Calculated properties

CdTiO₃ [Pmc2₁] by LDA (remark: doubtful: it includes the strain energy of another functional's geometry) → E − E(Pna21) 0.17 meV per atom
MgZnO2 [R-3m] by MACE-MPA-0+D3(BJ) (machine-learned potential) → E − E(Pna21) -10.84 meV per atom